| Formula | System | Theory | Remark | Vertical charge transition level above the VBM of amorphous Al₂O₃ (charge 0 → +1) [eV] | Energy gained by relaxing the defect in charge state +1 from the geometry of charge state 0 [eV] | Configuration coordinate displacement ΔQ for the +1/0 transition [amu^½ Å] |
|---|---|---|---|---|---|---|
| H interstitial near the amorphous Al₂O₃/amorphous SiO₂ interface | 0.3 Å into the amorphous SiO2 from interface 2, bonded to 1 O at charge +1, bonded to 1 Al at charge -1 | HSE06 hybrid DFT | one site in one model; a metastable level; a lower state of another sort isn't counted; the H stays a proton, with its electrons on the stack's own atoms; its depth differs with its charge; this method missed its lab check; includes rebonding | 0.81 | 4.41 | 12.8 |